Simulation summary

InAlPSb in P3m1, on the lattice of InGaPSb
functional: r²SCAN
G_Hill: 32.43 GPa
Young's modulus E in the Hill approximation: 83.11 GPa
elastic tensor component C11: 111.3 GPa
elastic tensor component C12: 44.01 GPa
elastic tensor component C13: 31.34 GPa

Ni3Co3Ge2Si4 in Pm, No. 6
functional: MACE-MPA-0 (machine-learned potential)
G_Hill: 52.73 GPa
Young's modulus E in the Hill approximation: 143.7 GPa
νH: 0.362
isotropic aggregate VP: 5.876 km/s
polycrystalline shear wave velocity: 2.729 km/s
Debye temperature ΘD from the average sound velocity: 400.4 K

WNbSi3C5 in P3m1, No. 156
functional: SevenNet-l3i5 (machine-learned potential)
G_Hill: 56.54 GPa
Young's modulus E in the Hill approximation: 153.8 GPa
elastic tensor component C11: 270.5 GPa
elastic tensor component C12: 115.3 GPa
elastic tensor component C13: 123.1 GPa
elastic tensor component C33: 418.0 GPa

Mo6TaZr in Amm2, No. 38
functional: r²SCAN
G_Hill: 87.84 GPa
Young's modulus E in the Hill approximation: 234.1 GPa
νH: 0.332
isotropic aggregate VP: 5.721 km/s
polycrystalline shear wave velocity: 2.867 km/s
Debye temperature ΘD from the average sound velocity: 376.3 K

CdTiO3 in Pnma
functional: MACE-MPA-0+D3(BJ) (machine-learned potential)
G_Hill: 87.09 GPa
Young's modulus E in the Hill approximation: 227.5 GPa
νH: 0.306
isotropic aggregate VP: 7.084 km/s
polycrystalline shear wave velocity: 3.743 km/s
Debye temperature ΘD from the average sound velocity: 558.0 K
experimental value: shear modulus 98 GPa (perovskite, isotropic aggregate value), longitudinal speed of sound 7.22 km/s (perovskite structure, polycrystal, bulk density 6.331 g/cm3), transverse speed of sound 3.94 km/s (perovskite structure, polycrystal, bulk density 6.11 g/cm3)

ordered NbGa0.75Al0.25 in Pmm2, No. 25
functional: PET-OMat-S (machine-learned potential)
G_Hill: 68.24 GPa
Young's modulus E in the Hill approximation: 176.9 GPa
νH: 0.296
isotropic aggregate VP: 5.612 km/s
polycrystalline shear wave velocity: 3.019 km/s
Debye temperature ΘD from the average sound velocity: 391.4 K

VTa2TiC3 in R3m, No. 160
functional: PET-OMat-S (machine-learned potential)
G_Hill: 97.08 GPa
Young's modulus E in the Hill approximation: 254.4 GPa
elastic tensor component C11: 445.8 GPa
elastic tensor component C12: 137.2 GPa
elastic tensor component C13: 119.9 GPa
elastic tensor component C33: 376.6 GPa

Sr2AgTl in P21/m, on the lattice of Sr2AgAl
functional: PET-OMat-S (machine-learned potential)
remark: doubtful: it relaxed to a cell whose proportions differ from the given one's by over 8%
G_Hill: 10.97 GPa
Young's modulus E in the Hill approximation: 29.49 GPa
νH: 0.344
isotropic aggregate VP: 2.752 km/s
polycrystalline shear wave velocity: 1.343 km/s
Debye temperature ΘD from the average sound velocity: 139.7 K

Pb3H4Br2 in P-3m1, No. 164
functional: PBEsol
G_Hill: 7.37 GPa
Young's modulus E in the Hill approximation: 18.67 GPa
elastic tensor component C11: 40.25 GPa
elastic tensor component C12: 12.96 GPa
elastic tensor component C13: 4.88 GPa
elastic tensor component C33: 13.75 GPa

ZrCoCu4 in F-43m
functional: EAM (force field)
G_Hill: 55.69 GPa
Young's modulus E in the Hill approximation: 148.0 GPa
elastic tensor component C11: 202.4 GPa
elastic tensor component C12: 114.8 GPa
elastic tensor component C44: 65.40 GPa
νH: 0.329

GaCdCuS3 in Cm, No. 8, P1 chemical order, 57% hetero-pairs
functional: SevenNet-0 (machine-learned potential)
G_Hill: 22.12 GPa
Young's modulus E in the Hill approximation: 59.29 GPa
maximum phonon frequency at Γ (simulation cell): 327.1 cm^-1
energy relative to the Cm ordering: 10.81 meV atom⁻¹
νH: 0.340
isotropic aggregate VP: 4.535 km/s

MoTa3O8 in I4/mmm, No. 139
functional: SevenNet-l3i5 (machine-learned potential)
remark: doubtful: the cell's symmetry or starting geometry may have kept it from a lower structure
G_Hill: 62.81 GPa
Young's modulus E in the Hill approximation: 175.2 GPa

PtZr3 in Cmcm, No. 63
functional: PET-OMat-S (machine-learned potential)
G_Hill: 33.06 GPa
Young's modulus E in the Hill approximation: 90.44 GPa
νH: 0.368
isotropic aggregate VP: 4.167 km/s
polycrystalline shear wave velocity: 1.906 km/s
Debye temperature ΘD from the average sound velocity: 230.4 K

Al5Co4Nb in P4/mmm, No. 123
functional: PET-OMat-S (machine-learned potential)
G_Hill: 99.73 GPa
Young's modulus E in the Hill approximation: 249.5 GPa
elastic tensor component C11: 275.6 GPa
elastic tensor component C12: 105.8 GPa
elastic tensor component C13: 123.7 GPa
elastic tensor component C33: 245.5 GPa

SiGe in P-6m2
functional: optB88-vdW
G_Hill: 54.55 GPa
Young's modulus E in the Hill approximation: 130.2 GPa
elastic tensor component C11: 153.2 GPa
elastic tensor component C12: 37.08 GPa
elastic tensor component C13: 20.45 GPa

antimony (Sb) in C2/m, No. 12
functional: BEEF-vdW
G_Hill: 15.92 GPa
Young's modulus E in the Hill approximation: 39.92 GPa
experimental value: Sb (R-3m): Young's modulus 77.9 GPa (298 K); Sb (trigonal, R-3m): shear modulus 20 GPa